Simulation summary

ZrCoP (Pnma), r2SCAN structure, axes b < a < c
functional: LAK + Boltzmann transport with a constant mean free path
remark: the same calculation in r2SCAN missed its lab check
ordinary weak-field Hall coefficient at 295 K (negative if electron-like) (field along a): -136 ×10⁻¹⁰ m³/C
ordinary weak-field Hall coefficient at 295 K (negative if electron-like) (field along b): 25.8 ×10⁻¹⁰ m³/C
ordinary weak-field Hall coefficient at 295 K (negative if electron-like) (field along c): 90.7 ×10⁻¹⁰ m³/C
ordinary weak-field Hall coefficient at 295 K (negative if electron-like) (averaged over directions): -6.58 ×10⁻¹⁰ m³/C

OH-terminated α-Al₂O₃(0001) with 15.3 bridging OH nm⁻², gain peak (mostly the O-H stretch of weakly hydrogen-bonded OH bonded to two Al) in the infrared difference spectrum (after less before, reacting groups only, field normal to the surface, 20 cm-1 line width) of the step O-H* + O-HfCl3* → (O)2HfCl2* + HCl (earlier: HfCl4 binds at O-H and loses Cl as HCl), computational cell 1.4 nm² in area
functional: r2SCAN+rVV10
remark: such values missed their lab check in r2SCAN+rVV10; the product may have lower forms
harmonic wavenumber: 3607 cm-1

gaseous SbHF, name: fluorohydridoantimony
functional: binary-encounter-Bethe (BEB) theory on Hartree-Fock orbitals with an ωB97M-V threshold
remark: not checked against measurements
electron-impact ionization rate coefficient (Maxwellian electrons, kT = 2 eV): 2.8e-16 m³/s
electron-impact ionization rate coefficient (Maxwellian electrons, kT = 3 eV): 1.8e-15 m³/s
electron-impact ionization rate coefficient (Maxwellian electrons, kT = 5 eV): 9.8e-15 m³/s
electron-impact ionization rate coefficient (Maxwellian electrons, kT = 10 eV): 4.4e-14 m³/s

tetragonal (P42/nmc) ZrO2 with Sc on 6.25% of the cation sites and compensating vacancies on 1.56% of the O sites, clamped to the polar phase's (111) plane at -3% biaxial strain, in its own lowest orientation, one quasi-random Zr30Sc2O63 cell
functional: DFT (LDA)
remark: the same calculation in r2SCAN+rVV10 missed its lab check; the tetragonal cell is distorted, and is tetragonal only on average
energy relative to the polar Pca21 film: -59.0 meV per formula unit

amorphous SnO2, reaction Sn-O + HF → Sn-F + H-O of one molecule with one Sn-O bond, at one 2.05 Å bond picked for a low transition state, with the attacked Sn bonded to 5 O, and the leaving O to 3 Sn at angles of 106° and 126° to the bond
functional: PBE0-D3(BJ) on r2SCAN+rVV10 geometries
remark: a learned potential made the glass
computed gap of the cell at Γ (before the molecule comes): 3.08 eV

MoOCl₃ + SiH₂I₂ → MoOCl₂I + SiH₂ClI TS (ligand exchange, gas phase), doublet pathway
functional: ωB97X-D3(BJ)
Mo-Cl distance (breaking bond): 2.45 Å
Mo-Cl Mayer bond order (breaking bond): 0.61
Si-I distance (breaking bond): 2.74 Å
Si-I Mayer bond order (breaking bond): 0.61
Mo-I distance (forming bond): 2.68 Å
Mo-I Mayer bond order (forming bond): 0.82

the gas-phase dissociative electron attachment e⁻ + GeCl3(SMe) → GeCl2(SMe) + Cl⁻
functional: B2GP-PLYP-D3(BJ)//ωB97X-D3(BJ)
remark: not checked against measurements
thermochemical threshold energy at 0 K: 0.26 eV

wurtzite Al₀.₈₃Sc₀.₁₇N alloyed with Lu at 8.33% of the cation sites, fully relaxed, one Al₃₆Sc₈Lu₄N₄₈ SQS, uniform switching through the layered hexagonal (P6_3/mmc) structure
functional: DFT (LDA)
remark: not checked against measurements
switching barrier: 99.3 meV per formula unit
energy of the reversed state relative to the start, with the dopants left in place: 3.5 meV per formula unit
spontaneous polarization (half the charge switched along c): 115.9 μC/cm²

the gas-phase ion-pair formation e⁻ + GaMe(CF3) → Ga(CF3)⁺ + CH3⁻ + e⁻
functional: PBE0-D3(BJ)//ωB97X-D3(BJ)
remark: not checked against measurements
thermochemical threshold energy at 0 K: 9.79 eV

clean Al(111), O atom (bonded to H and C, and to Al of the surface; donating an H bond to O) of intact adsorbed acetylacetone (enol), adsorbed at an areal density of 0.91/nm²
functional: r2SCAN ΔSCF on r2SCAN+rVV10 geometries
remark: its lab check passed, but had no case like this
core-level O 1s binding energy (from the Fermi level, calibrated to one measured line): 532.99 eV

gaseous SiCl3N(CH3)2
functional: PBE0-D3(BJ)
shortest C-H distance: 1.090 Å
longest C-H distance: 1.10 Å
C-N distance: 1.45 Å
Si-N distance: 1.69 Å
shortest Si-Cl distance: 2.040 Å
longest Si-Cl distance: 2.05 Å

La_i in amorphous Ga₂O₃, q = +1 e, Fermi level in mid-gap, arithmetic mean over the global-minimum sites of the cells
functional: HSE06 on r2SCAN geometries
remark: not checked against measurements; a learned potential made the glass
solution energy (against a free La atom): -9.42 eV

reaction of aqueous HF₂⁻ with SiH(SiH₃)₂-Br (a cluster model of Si after halogen etching) that breaks the Si-Br bond, with 3 extra explicit water molecules and 1 M etchant, via an associative route
functional: r2SCAN-D4/SMD//B3LYP-D4
remark: this method missed its lab check; in ωB97M-V/SMD it lies below a neighboring minimum, so is no barrier from that side
Gibbs energy of the first transition state relative to the separated reactants (Si-F forms and H transfer, 25 °C): 19.5 kJ/mol

pristine TiN(100), tricarbonyl(2,3-dimethylbutadiene)ruthenium adsorbed on a full inhibitor layer of acetic acid (bound by AcOH → C2H3O2* + ½ H2; 5.6 per nm²), lateral cell area 1.78 nm², under 10 Pa of gas
functional: transition-state theory on r2SCAN+rVV10
remark: not checked against measurements; its electronic state is in doubt; with estimated vibrations
log10 of the equilibrium fractional coverage by the intact molecule, ignoring reactions (250 °C): -11.0

breakdown of Mo(CO)(NO) already adsorbed on molybdenum (321) into Mo(CO)* and NO*
functional: RPBE//rev-vdW-DF2
activation barrier from the adsorbed reactant: 0.73 eV

gas-phase reaction InCl2(NEtMe) → InCl2(NHMe) + C2H4
functional: PBE0-D3(BJ)//ωB97M-V
remark: not checked against measurements
activation enthalpy at 298 K (one step): 256.6 kJ/mol

one K atom on free-standing monolayer 1H-NbS2 with two S vacancies, one in each face and as close as they can be, where it lands
functional: rev-vdW-DF2
Bader charge of K: 0.87 e
Hirshfeld moment of K: 0.00 μB
net spin moment: 0 μB
shortest K-Nb distance: 3.76 Å

perovskite-phase BaSnO₃, (001) film at +2% biaxial strain, space group Fmmm, pseudocubic axes a ≤ b
functional: DFT-PBEsol
remark: the same calculation in r2SCAN+rVV10 missed its lab check; its symmetry isn't settled; r2SCAN+rVV10 missed a lab check of how strain shifts anatase's soft mode
soft-mode frequency along a: 122 cm-1
soft-mode frequency along b: 117 cm-1
soft-mode frequency along c: 117 cm-1

yttrium aluminum garnet (Al₅Y₃O₁₂), Bᵢ
functional: DFT-r2SCAN
Bader charge of the B atom (defect charge +3): 2.40 e
Bader charge of the B atom (defect charge +1): 0.86 e
Bader charge of the B atom (defect charge 0): 0.37 e

Cl on O's site in amorphous In-Ga oxide (In:Ga = 2:1), mean over sites, Fermi level at the conduction band minimum, against ½Cl2 and ½O2
functional: HISS
remark: a learned potential made the glass; not checked against measurements; some sites trap no further electrons; some of its traps are shallow in r2SCAN, and may ionise in a larger cell
formation energy (charge -1): 3.68 eV

freestanding Hf₀.₅Zr₀.₅O₂ membrane with (100) faces and 8 cation layers, derived from the tetragonal P42/nmc polymorph, indexing cell: 3.6 × 3.6 × 5.2 Å, cation order: alternating Hf/Zr planes, H₂O coverage: 1 per 37 Å² cell on each face
functional: r2SCAN+rVV10
remark: not checked against measurements; it may have no barrier to the lower form; sensitive to the arrangement of H; only metastable; the k-mesh can miss a band edge
ionisation energy (face with the higher vacuum level): 7.63 eV
ionisation energy (face with the lower vacuum level): 6.59 eV
electron affinity (face with the higher vacuum level): 3.20 eV
electron affinity (face with the lower vacuum level): 2.15 eV
computed band gap (counting any surface states): 4.43 eV

the aqueous cleavage of the Si-F bond of Si(OSiH3)(OH)2-F (a cluster model of fluorinated SiO2) by water (helped by HF), 3 further explicit waters, etchant at 1 mol/L, associative path
functional: DLPNO-CCSD(T)/CBS//B3LYP-D4 plus ωB97M-V/SMD solvation
remark: this method missed its lab check
Gibbs energy of the reactant complex relative to the separated reactants (25 °C): 23.5 kJ/mol
Gibbs energy of the first transition state relative to the separated reactants (Si-O forms and H transfer, 25 °C): 71.4 kJ/mol
Gibbs energy of the intermediate relative to the separated reactants (adduct, 25 °C): 65.6 kJ/mol
Gibbs energy of the second transition state relative to the separated reactants (Si-F breaks and H transfer, 25 °C): 89.1 kJ/mol
Gibbs energy of the product complex relative to the separated reactants (25 °C): 53.8 kJ/mol

gas-phase dissociative electron attachment e⁻ + InH2(OSiMe3) → InH2 + OSiMe3⁻
functional: PBE0-D3(BJ)//ωB97X-D3(BJ)
remark: not checked against measurements
thermochemical threshold energy at 0 K: 1.20 eV

Au (Fm-3m), freestanding [110]-oriented nanowire, 1.33 nm in diameter,, 23 atoms per period
functional: DFT-r2SCAN
remark: this method missed its lab check on elements' work functions
work function: 5.15 eV